Computed values

compound, symmetry, functional, electronic density of states near the Fermi level (within about 0.2 eV) [states/eV per atom]
NbWSe2Te2, P-6m2, vdW-DF-cx, 0.747